Simulation summary

Calculations on MgAg in R-3m with WC (remark: doubtful) yield an average v_F of 10.72 10⁵ m/s.
Calculations on neodymium monoxide (NdO) in No. 225 with PBEsol yield an average v_F of 0.768 10⁵ m/s and a largest on-site spin moment of 3.361 Bohr magnetons.
With PBE, we obtain for Au1 In1 Te2 in No. 156 (remark: doubtful) an average v_F of 3.091 10⁵ m/s.
With PBE, we obtain for fcc silver an average v_F of 14.19 10⁵ m/s.
With LDA, we obtain for europium sulfide (EuS) in No. 225 an average v_F of 1.573 10⁵ m/s and a largest on-site spin moment of 6.698 Bohr magnetons.
With PBEsol, we obtain for Ta1 W2 in No. 164 (remark: doubtful) an average v_F of 7.272 10⁵ m/s.
Calculations on Au1 Pd1 in No. 166 with rSCAN yield an average v_F of 5.668 10⁵ m/s.
With rVV10, we obtain for AuCu3-type YIn3 in No. 221 (remark: doubtful) an average v_F of 6.597 10⁵ m/s.
Calculations on Al1 In1 N1 Sb1 in No. 156 with LDA (remark: doubtful) yield an average v_F of 3.936 10⁵ m/s.
With PBE, we obtain for indium bismuthide (InBi) in No. 129 (remark: doubtful) an average v_F of 6.663 10⁵ m/s.
With PBE, we obtain for ZrN in P63/mmc (remark: doubtful) an average v_F of 4.642 10⁵ m/s.
Calculations on Ca1 Eu1 in No. 187 with r2SCAN yield an average v_F of 3.225 10⁵ m/s and a largest on-site spin moment of 7.427 Bohr magnetons.